Formula & Space group & Case & Theory & Remark & Result \\
\hline
(1 0 0) Zn2AuMg surface & I-4m2, #119 & 10.1 Å slab & hybrid DFT (HSE06) & - & computed E_g 0.0 eV \\
RhMnTiHf & - & film with its surfaces parallel to the (110) planes, ≈9 Å thick, Mn → Re substitution at the outermost Mn sites & hybrid DFT (HSE06) & - & electron work function 4.6 eV \\
(11-20) Ni3PtSc4 surface & R-3m, #166 & 11.2 Å slab & HSE12s & - & electron work function 3.5 eV \\
InFe4Ta & F-43m, #216 & neutral Fe_Ta, vs. pure elements, 24 atoms/cell & PET-OMat-S (machine-learned potential) & - & E_form 1.4 eV \\
PdAg3 & Pmmn & (100) surface, 9.3 Å film & r²SCAN+SOC & - & electron work function 4.6 eV \\
SnPb7S6Se2 & P-1, #2 & Bi_Pb (next to 5 S and 1 Se), substitution level 1/14 & DFT (r2SCAN) & - & ΔE_sub 1.2 eV \\
Mo3S2Se4 & Cm & - & r²SCAN+D3(BJ) & - & computed minimum direct band gap 1.528 eV \\
(0 1 0) O′3-type Na3SbCo2O6 surface & - & 9.1 Å slab & DFT (PBEsol) & - & ionisation energy 3.2 eV \\
Ba2Sr8Mg & C2/m & (110) surface, 6.1 Å film & DFT (PBEsol) & - & electron work function 2.5 eV \\
Ta2VFe & P4/mmm & (110) surface, 6.5 Å film & hybrid DFT (HSE06) & - & magnetization M 0.8 μ_B/atom \\
TlLaNa2I6 & R3, #146 & neutral La_Na (site 2 of 2), vs. pure elements, 30 atoms/cell & MS0 & doubtful: it includes the strain energy of another functional's geometry & E_form 1.1 eV \\
GaB4P5 & R3m, #160 & - & DFT (PBEsol) & - & electronic density of states near the Fermi level (within about 0.4 eV) 0.106 states/eV per atom \\